DFT results

[r²SCAN] BaSrNBr [#160]: magnetization M = 0.0 μB per atom
[r2SCAN+rVV10] Nowotny–Juza LiZnP: magnetization M = 0.0 μB per atom
[the RPA on formation and cohesion (on r2SCAN's orbitals)] Y2Ir12Si7 [P-3]: E_coh (RPA) = 6.87 eV atom⁻¹, E_f (RPA) = -0.837 eV atom⁻¹
[r²SCAN] (110) B3 AlAs surface: ionization potential = 5.6 eV [experiment: AlAs (F-43m): ionisation energy 6 eV]
[diffusion Monte Carlo on cohesion (with LDA's fixed nodes)] SrCa(CO3)2 [#26]: DMC cohesive energy = 5.99 eV atom⁻¹
[r²SCAN] (221) Cs2LiSbCl6 surface [#225] (remark: perhaps lowered by a distortion): surface energy per unit area = 0.2 J m⁻²
[r2SCAN+rVV10] rubidium sodium phosphide RbNa2P [#225], (331) face: surface energy per unit area = 0.4 J m⁻²
[G₀W₀@HSE06] lanthanum zirconium tantalum oxide LaZrTa3O11 [#182], start: HSE06: minimum direct G0W0 band gap (HSE06 starting point) = 6.13 eV, difference between the lowest direct and fundamental band gaps (E_dir − E_g) from G₀W₀ on top of HSE06 = 0.08 eV
[r²SCAN] KCuHfS3 [Cmcm]: formation energy = -1.5 eV atom⁻¹
[the RPA on formation and cohesion (on r2SCAN's orbitals)] Hf4Os5Al [P4/mmm]: E_coh (RPA) = 7.85 eV atom⁻¹, E_f (RPA) = -0.645 eV atom⁻¹
[r2SCAN+U+rVV10] Fe3(PO4)2·8H2O [C2/m]: G = 27 GPa, Young's modulus (Y) = 70 GPa
[r²SCAN] KIF4 [#140]: magnetization M = 0.0 μB per atom
[r²SCAN] scheelite-type CaSeO4: formation energy = -1.8 eV atom⁻¹ [experiment: CaSeO4 (phase not stated): formation enthalpy -1.9171 eV/atom (298 K)]
[r²SCAN] VMnB3 [Cmcm], (010) surface: workfunction = 3.5 eV
[r²SCAN] (112) intermetallic FeCo5Ga2 surface [#123]: surface energy per unit area = 2.1 J m⁻²
[r²SCAN] manganese carbide Mn3C [#62]: G = 87 GPa, Young's modulus (Y) = 209 GPa